DFT results

formula  space group  system  functional  result
BeCdTe2  I-42d  at 300 K  r²SCAN+rVV10  lattice thermal conductivity along the a axis 6.9 W/mK; phonon thermal conductivity along b 6.9 W/mK; c-axis lattice thermal conductivity 5.8 W/mK
Ba2FeScO5  P21/m  at 300 K  r²SCAN+U  lattice component of thermal conductivity (κl) 2.9 W/mK; lattice thermal conductivity κl in the absence of isotopic disorder 2.9 W/mK; phonon thermal conductivity for a grain size of 100 nm 2.3 W/mK; thermal diffusivity due to phonons 1.3 mm²/s; volumetric heat capacity at constant volume 2.23 MJ/(m³ K); mode-heat-capacity-weighted average anharmonic linewidth as a percentage of frequency 3.4